| Formula | Space group | Functional | Unscreened Drude plasma energy [eV] | Energy of the lowest plasmon mode [eV] | −ε1/ε2 at 633 nm | Solar absorptance αs (opaque) [%] | Daylight transmittance of a 10 nm film [%] | ⟨ε2^inter⟩ (800–2500 nm) |
|---|---|---|---|---|---|---|---|---|
| Nb6WGa | Pm-3, #200 | DFT-r2SCAN | 3.46 | 20.82 | 0.24 | 32 | 15 | 77 |